Calculated properties

crystal	space group	case	theory	remark	result	observed
triclinic ordered In0.5Ga0.5P	P1	Zn_Ga center (site 2 of 2), substituted fraction x = 1/8	DFT-HSE06	doubtful: it includes the strain energy of another functional's geometry	substitution energy E_sub 1.34 eV	-
MgPtZn	F-43m	-	DFT-PBEsol	-	bulk modulus K 94 GPa	-
cubic TiNbVIr(110) surface	F-43m	slab thickness = 8.7 Å	HSE12s	-	average DOS within approximately ±0.2 eV of the Fermi level 0.617 states/eV per atom	-
rhombohedral InGa3PAs3	R3m	Pb_In center, substituted fraction x = 1/4	DFT-HSE06	-	theoretical energy gap between occupied and unoccupied states 0.000 eV	-
rhombohedral MgScS2	R-3m	-	WC	doubtful: it includes the strain energy of another functional's geometry	E_f -1.75 eV per atom	-
monoclinic Sr4As2ClBr	P2/m	-	DFT-HSE06	-	E_f -1.80 eV per atom	-
MnP-type RhSb(001) surface	-	slab thickness = 12.6 Å	DFT-PBEsol	-	surface energy σ 1.17 J/m2	-
trigonal HfOsAs	P31m	neutral V_Hf center, 27 atoms per supercell	DFT-PBEsol	-	mean outward relaxation of the nearest neighbours around the defect -0.003 Å; largest displacement of a host atom 0.578 Å	-
monoclinic Sr5N2Se2(110) surface	C2/m	slab thickness = 9.2 Å	vdW-DF-cx	-	E_vac − E_CBM 2.24 eV	-
monoclinic HfTiSi2O8	Pm	N_O center (site 8 of 8), substituted fraction x = 1/32	PBEsol+U	doubtful	theoretical largest energy gap near the Fermi level 1.085 eV	-
ZrSe2	P63/mmc	neutral Zr vacancy (site 2 of 2), 36-atom cell	M08-SO	-	theoretical largest energy gap near the Fermi level 2.116 eV; theoretical energy gap between occupied and unoccupied states 2.116 eV	undoped ZrSe2 (1T, P-3m1): band gap = 1.1 eV
tetragonal YNb2Ru3	P4/mmm	-	DFT-PBEsol	-	elastic stiffness c33 195.8 GPa; elastic stiffness c44 56.76 GPa; polycrystalline Poisson's ratio ν (Hill average) 0.338; longitudinal wave speed cL in a polycrystal 5.093 km s⁻¹; shear sound speed (polycrystalline) 2.520 km s⁻¹; Debye temperature ΘD from the average sound velocity 329.2 K	-